Simulation summary

Ga2CaAs2O7 (R32) by MACE-MPA-0 (machine-learned potential) => lowest optical phonon frequency at Γ (imaginary shown as negative) -62.51 cm^-1
Zn2Cd3MgSe6 (P3m1) by SCAN (remark: doubtful: it includes the strain energy of another functional's geometry) => E_f -0.8 eV/atom
calcium orthostannate (Pbam), under 12 GPa pressure by r²SCAN (remark: without LO-TO splitting) => highest optical phonon frequency at Γ 666 cm^-1
AgCu5 (P4/mmm) by EAM (force field) => lowest optical phonon frequency at Γ (imaginary shown as negative) 67.29 cm^-1